DFT results

| Crystal | Symmetry | System | Theory | Result |
|---|---|---|---|---|
| KLa2PaO6 | P-3m1 | temperature: 300 | Boltzmann equation in PET-MAD, on a structure that the potential relaxed and DFT didn't | wave-like tunneling fraction of κL at 300 K from the Boltzmann transport equation with a machine learning potential 12 %; 4ph share of the total scattering rate of heat-carrying phonons at 300 K (phonon BTE with an ML potential) 7 %; phonon mean-free-path at a normalised accumulated thermal conductivity of 0.5 at 300 K (Peierls–Boltzmann equation, ML interatomic potential) 9.1 nm |
| BNbO4 | I41/amd, tetragonal | temperature: 300 | Boltzmann equation in PET-MAD, on a structure that the potential relaxed and DFT didn't | wave-like tunneling fraction of κL at 300 K from the Boltzmann transport equation with a machine learning potential 2 %; 4ph share of the total scattering rate of heat-carrying phonons at 300 K (phonon BTE with an ML potential) 3 %; phonon mean-free-path at a normalised accumulated thermal conductivity of 0.5 at 300 K (Peierls–Boltzmann equation, ML interatomic potential) 97.3 nm |
| GeN4Na2W | Pmn21, orthorhombic | temperature: 300 | Boltzmann equation in PET-MAD, on a structure that the potential relaxed and DFT didn't | wave-like tunneling fraction of κL at 300 K from the Boltzmann transport equation with a machine learning potential 2 %; 4ph share of the total scattering rate of heat-carrying phonons at 300 K (phonon BTE with an ML potential) 8 %; phonon mean-free-path at a normalised accumulated thermal conductivity of 0.5 at 300 K (Peierls–Boltzmann equation, ML interatomic potential) 70.5 nm |
| K5Sb3 | Cmcm, orthorhombic | temperature: 300 | Boltzmann equation in PET-MAD, on a structure that the potential relaxed and DFT didn't | wave-like tunneling fraction of κL at 300 K from the Boltzmann transport equation with a machine learning potential 17 %; 4ph share of the total scattering rate of heat-carrying phonons at 300 K (phonon BTE with an ML potential) 10 %; phonon mean-free-path at a normalised accumulated thermal conductivity of 0.5 at 300 K (Peierls–Boltzmann equation, ML interatomic potential) 9.6 nm |
| BaMg2Bi2 | P-3m1 | temperature: 300 | Boltzmann equation in PET-MAD, on a structure that the potential relaxed and DFT didn't | wave-like tunneling fraction of κL at 300 K from the Boltzmann transport equation with a machine learning potential 1 %; 4ph share of the total scattering rate of heat-carrying phonons at 300 K (phonon BTE with an ML potential) 16 %; phonon mean-free-path at a normalised accumulated thermal conductivity of 0.5 at 300 K (Peierls–Boltzmann equation, ML interatomic potential) 32.0 nm |
| AuCu3Te4Ti | P-42m, tetragonal | temperature: 300 | Boltzmann equation in PET-MAD, on a structure that the potential relaxed and DFT didn't | wave-like tunneling fraction of κL at 300 K from the Boltzmann transport equation with a machine learning potential 11 %; 4ph share of the total scattering rate of heat-carrying phonons at 300 K (phonon BTE with an ML potential) 22 %; phonon mean-free-path at a normalised accumulated thermal conductivity of 0.5 at 300 K (Peierls–Boltzmann equation, ML interatomic potential) 47.7 nm; lattice contribution to the a-axis thermal conductivity at 300 K (MLFF + BTE) 0.96 W m⁻¹ K⁻¹; bb component of the lattice thermal conductivity tensor at 300 K (BTE with MLIP force constants) 0.96 W m⁻¹ K⁻¹; phonon thermal conductivity along the c axis at 300 K from the BTE with an ML potential 0.58 W m⁻¹ K⁻¹ |
| lanthanum lutetium oxide | Pnma, orthorhombic | temperature: 300 | Boltzmann equation in PET-MAD, on a structure that the potential relaxed and DFT didn't | wave-like tunneling fraction of κL at 300 K from the Boltzmann transport equation with a machine learning potential 15 %; 4ph share of the total scattering rate of heat-carrying phonons at 300 K (phonon BTE with an ML potential) 10 %; phonon mean-free-path at a normalised accumulated thermal conductivity of 0.5 at 300 K (Peierls–Boltzmann equation, ML interatomic potential) 26.6 nm |
| Bi2Cl2MgS3 | C2/m, monoclinic | temperature: 300 | Boltzmann equation in PET-MAD, on a structure that the potential relaxed and DFT didn't | wave-like tunneling fraction of κL at 300 K from the Boltzmann transport equation with a machine learning potential 18 %; 4ph share of the total scattering rate of heat-carrying phonons at 300 K (phonon BTE with an ML potential) 16 %; phonon mean-free-path at a normalised accumulated thermal conductivity of 0.5 at 300 K (Peierls–Boltzmann equation, ML interatomic potential) 7.5 nm |
| CoO4RhZn | Imma, orthorhombic | temperature: 300 | Boltzmann equation in PET-MAD, on a structure that the potential relaxed and DFT didn't | wave-like tunneling fraction of κL at 300 K from the Boltzmann transport equation with a machine learning potential 1 %; 4ph share of the total scattering rate of heat-carrying phonons at 300 K (phonon BTE with an ML potential) 6 %; phonon mean-free-path at a normalised accumulated thermal conductivity of 0.5 at 300 K (Peierls–Boltzmann equation, ML interatomic potential) 163.7 nm |
| AsCs2O6Sb | P21/m, monoclinic | temperature: 300 | Boltzmann equation in PET-MAD, on a structure that the potential relaxed and DFT didn't | wave-like tunneling fraction of κL at 300 K from the Boltzmann transport equation with a machine learning potential 15 %; 4ph share of the total scattering rate of heat-carrying phonons at 300 K (phonon BTE with an ML potential) 14 %; phonon mean-free-path at a normalised accumulated thermal conductivity of 0.5 at 300 K (Peierls–Boltzmann equation, ML interatomic potential) 6.8 nm |
| HfO4Pb | Pca21, orthorhombic | temperature: 300 | Boltzmann equation in PET-MAD, on a structure that the potential relaxed and DFT didn't | wave-like tunneling fraction of κL at 300 K from the Boltzmann transport equation with a machine learning potential 5 %; 4ph share of the total scattering rate of heat-carrying phonons at 300 K (phonon BTE with an ML potential) 3 %; phonon mean-free-path at a normalised accumulated thermal conductivity of 0.5 at 300 K (Peierls–Boltzmann equation, ML interatomic potential) 55.0 nm |
| RbSc5Te8 | C2/m, monoclinic | temperature: 300 | Boltzmann equation in PET-MAD, on a structure that the potential relaxed and DFT didn't | wave-like tunneling fraction of κL at 300 K from the Boltzmann transport equation with a machine learning potential 16 %; 4ph share of the total scattering rate of heat-carrying phonons at 300 K (phonon BTE with an ML potential) 14 %; phonon mean-free-path at a normalised accumulated thermal conductivity of 0.5 at 300 K (Peierls–Boltzmann equation, ML interatomic potential) 6.3 nm |